DFT results

P on Si's site with added H near the interface of Al2O3 on Si(001), 3.2 Å into the Si from interface 1, the upper (001) face of Si against Al2O3 by DFT-HSE06 (remark: one site in one model; this method missed its lab check) -> isotropic part of the P-31 hyperfine tensor on the atom with the most spin, charge state +1 464.6 MHz